DFT results

| Crystal | Case | Functional | Remark | E<sub>des</sub>(etch product) [eV] |
|---|---|---|---|---|
| α-AlF<sub>3</sub>(11-20) | reaction Al(acac)2* + F* → Al vacancy + AlF(acac)2(g) at a top Al atom (originally bonded to 5 F), 1.39 nm² cell | r2SCAN+rVV10 | not checked against measurements; a state may be metastable | 5.05 |
| fluorinated β-Ga2O3(010), with 11.6 F per nm² | reaction Ga(OiPr)2* + F* → Ga vacancy + GaF(OiPr)2(g) at a top Ga atom (originally bonded to 3 F and 2 O), 1.37 nm² cell | rev-vdW-DF2//r2SCAN+rVV10 | not checked against measurements; a state may be metastable; the surface is metastable, as it has a lower form | 4.84 |
| (10-14) NiCl<sub>2</sub> surface | reaction Ni(CH3CN)2* + 2 Cl* → Ni vacancy + NiCl2(CH3CN)2(g) at a top Ni atom (originally bonded to 5 Cl), 1.44 nm² cell | r2SCAN+rVV10 | not checked against measurements; another spin state is close in energy | 2.44 |
| adsorbate-free α-Al<sub>2</sub>O<sub>3</sub>(0001) | reaction Al(acnac)3* + 3 H* (on O) → Al vacancy holding 3 H + Al(acnac)3(g) (acnac = 4-iminopent-2-en-2-olate) at a top Al atom (originally bonded to 3 O), 1.37 nm² cell | RPBE//r2SCAN+rVV10 | not checked against measurements; a state may be metastable; crowded by its periodic images | 2.22 |